DFT results

compound & case & theory & top of the slab's occupied states referenced to vacuum before the step [eV] & slab LUMO energy relative to vacuum before the reaction step [eV] & surface-normal dipole of the simulation cell at the TS minus that of the surface before reaction (positive outwards) [e Å] \\
\hline
hydroxylated α-cristobalite SiO$_{2}$(101) (single silanols, 4.9 OH/nm²) & reaction O-GaMe2* + AcOH → O-GaMe(OAc)* + CH4 (co-reactant's ligand exchange; following O-H* + GaMe3 → O-GaMe2* + CH4; the grafted Ga is bonded to one O and one OH of the surface), in-plane supercell area of 1.63 nm² & r²SCAN+rVV10 & -6.75 & -1.49 & 0.45 \\